Calculated properties

Task: estimate the r2SCAN+rVV10 result for Nb(NMe2)5 adsorbed on bare Cu(111) (coverage 0.67 per nm², intact).
Answer: energy cost of deforming the surface to its adsorbed geometry 0.00 eV, deformation energy of the adsorbate 0.05 eV, adsorbate-surface interaction energy relative to the deformed fragments -1.28 eV and nonlocal dispersion component of E_ads -0.83 eV